Computed values

| Compound | Space group | Case | Theory | Result |
|---|---|---|---|---|
| CsPbBi | Imm2, orthorhombic | - | r2SCAN meta-GGA | N<sub>v</sub>*K* for electrons (n = 10²⁰ cm⁻³, T = 600 K) 5.4; p-type N<sub>v</sub>*K* at 600 K and a carrier density of 10²⁰ cm⁻³ 4.1; p-type power factor along the optimal axis relative to the polycrystalline average 2.82 |
| RbLiCd<sub>2</sub>Bi<sub>2</sub> | P-3m1, trigonal | temperature: 600, doping: 20 | r2SCAN meta-GGA | N<sub>v</sub>*K* for electrons (n = 10²⁰ cm⁻³, T = 600 K) 2.1; p-type N<sub>v</sub>*K* at 600 K and a carrier density of 10²⁰ cm⁻³ 4.8; p-type power factor anisotropy at 600 K (best-axis peak over worst-axis value at the same doping) 3.0; two-signed Seebeck coefficient at 600 K 0 μV K⁻¹ |
| LuCuTe<sub>2</sub> | P3m1, trigonal | temperature: 600, doping: 20 | r2SCAN meta-GGA | N<sub>v</sub>*K* for electrons (n = 10²⁰ cm⁻³, T = 600 K) 10.1; ratio of the maximum n-type power factor along the best axis to the worst-axis power factor at the same carrier concentration and 600 K 45.0; p-type N<sub>v</sub>*K* at 600 K and a carrier density of 10²⁰ cm⁻³ 1.7; p-type power factor anisotropy at 600 K (best-axis peak over worst-axis value at the same doping) 1.0 |
| Li<sub>4</sub>CaBi<sub>2</sub> | R-3m, rhombohedral | temperature: 600, doping: 20 | r2SCAN meta-GGA | N<sub>v</sub>*K* for electrons (n = 10²⁰ cm⁻³, T = 600 K) 5.3; ratio of the maximum n-type power factor along the best axis to the worst-axis power factor at the same carrier concentration and 600 K 2.0; p-type N<sub>v</sub>*K* at 600 K and a carrier density of 10²⁰ cm⁻³ 1.6; p-type power factor anisotropy at 600 K (best-axis peak over worst-axis value at the same doping) 1.2; two-signed Seebeck coefficient at 600 K 0 μV K⁻¹ |